Simulation summary

formula	case	method	remark	log₁₀ of the uptake selectivity ratio, TiN(100) over SiO2, at 150 °C	log₁₀ of the uptake selectivity ratio, TiN(100) over SiO2, at 250 °C	log₁₀ of the uptake selectivity ratio, TiN(100) over SiO2, at 350 °C
clean TiN(100) versus amorphous SiO2 with a surface OH density of 4.1 per nm²	initial uptake of bis(tert-butylimido)bis(dimethylamido)molybdenum after the inhibitor butylphosphonic acid (100 Pa; a full layer wherever it stays), partial pressure of the precursor: 10 Pa	transition-state theory on rev-vdW-DF2//r2SCAN+rVV10 (no better than guessing on published processes)	this method missed its lab check on sticking probabilities; first steps on ideal surfaces, not a film's selectivity; one patch of a glass that a learned potential made; the slab has a lower form; this approach missed its lab check on selectivity; uptake on SiO2 is rough; uptake on TiN(100) is rough	-114.1	-92.3	-77.4